HSE06 on r2SCAN geometries run on amorphous In-Zn oxide (In:Zn = 1:2), metal with a share of the trapped electrons at an O vacancy holding one H (charge -1; with two electrons trapped on metals) (remark: such values missed their lab check, which had only other elements; a learned potential made the glass; most sites may ionize in a larger cell; some sites include a lasting rearrangement of the glass; most sites are probably less stable than at charge +1) finished: mean absolute nuclear quadrupole coupling constant C_Q of indium-115 across 21 sites where that atom is indium = 274 MHz, minimum magnitude of the ¹¹⁵In quadrupolar coupling constant C_Q over 21 In sites = 170 MHz, ¹¹⁵In C_Q magnitude (max. of 21 In sites) = 438 MHz, 1σ scatter of absolute ¹¹⁵In C_Q values over 21 sites occupied by In = 66 MHz, absolute value of C_Q(¹¹⁵In), averaged over the 6 sites with 3-fold oxygen coordination = 323 MHz, absolute value of C_Q(¹¹⁵In), averaged over the 10 sites with 4-fold oxygen coordination = 247 MHz
LAK on r2SCAN geometries run on low-density amorphous structure of InGaZnO4 at 5.53 grams per cubic centimetre, metal with a share of the trapped electrons at an O vacancy holding one H (charge -1; with two electrons trapped on metals) (remark: such values missed their lab check, which had only other elements; a learned potential made the glass; some sites may ionize in a larger cell; some sites aren't minima in HSE06; some sites include a lasting rearrangement of the glass; most sites are probably less stable than at charge +1) finished: mean absolute nuclear quadrupole coupling constant C_Q of indium-115 across 32 sites where that atom is indium = 328 MHz, minimum magnitude of the ¹¹⁵In quadrupolar coupling constant C_Q over 32 In sites = 146 MHz, ¹¹⁵In C_Q magnitude (max. of 32 In sites) = 579 MHz, 1σ scatter of absolute ¹¹⁵In C_Q values over 32 sites occupied by In = 113 MHz, absolute value of C_Q(¹¹⁵In), averaged over the 12 sites with 3-fold oxygen coordination = 363 MHz, absolute value of C_Q(¹¹⁵In), averaged over the 13 sites with 4-fold oxygen coordination = 292 MHz
HSE06 on r2SCAN geometries run on amorphous 1:2:1 indium-gallium-zinc oxide, metal with a share of the trapped electrons at an O vacancy (charge 0) (remark: such values missed their lab check, which had only other elements; a learned potential made the glass; some sites include a lasting rearrangement of the glass) finished: mean absolute nuclear quadrupole coupling constant C_Q of indium-115 across 17 sites where that atom is indium = 304 MHz, minimum magnitude of the ¹¹⁵In quadrupolar coupling constant C_Q over 17 In sites = 100 MHz, ¹¹⁵In C_Q magnitude (max. of 17 In sites) = 417 MHz, 1σ scatter of absolute ¹¹⁵In C_Q values over 17 sites occupied by In = 90 MHz, absolute value of C_Q(¹¹⁵In), averaged over the 3 sites with 3-fold oxygen coordination = 394 MHz, absolute value of C_Q(¹¹⁵In), averaged over the 10 sites with 4-fold oxygen coordination = 323 MHz
r²SCAN run on In2O3 with an amorphous structure, metal with a share of the trapped electrons at an O vacancy holding one H (charge -1; with two electrons trapped on metals) (remark: such values missed their lab check, which had only other elements; a learned potential made the glass; most sites may ionize in a larger cell; some sites aren't minima in HSE06; some sites include a lasting rearrangement of the glass; most sites are probably less stable than at charge +1) finished: mean absolute nuclear quadrupole coupling constant C_Q of indium-115 across 17 sites where that atom is indium = 221 MHz, minimum magnitude of the ¹¹⁵In quadrupolar coupling constant C_Q over 17 In sites = 77 MHz, ¹¹⁵In C_Q magnitude (max. of 17 In sites) = 376 MHz, 1σ scatter of absolute ¹¹⁵In C_Q values over 17 sites occupied by In = 70 MHz, absolute value of C_Q(¹¹⁵In), averaged over the 3 sites with 3-fold oxygen coordination = 312 MHz, absolute value of C_Q(¹¹⁵In), averaged over the 8 sites with 4-fold oxygen coordination = 215 MHz
LAK on r2SCAN geometries run on amorphous In-Ga-Zn oxide (In:Ga:Zn = 2:1:2), nearest metal to an H on metal at an O vacancy holding one H (charge +1) (remark: such values missed their lab check, which had only other elements; a learned potential made the glass; some sites include a lasting rearrangement of the glass) finished: mean absolute nuclear quadrupole coupling constant C_Q of indium-115 across 4 sites where that atom is indium = 317 MHz, minimum magnitude of the ¹¹⁵In quadrupolar coupling constant C_Q over 4 In sites = 221 MHz, ¹¹⁵In C_Q magnitude (max. of 4 In sites) = 422 MHz, 1σ scatter of absolute ¹¹⁵In C_Q values over 4 sites occupied by In = 101 MHz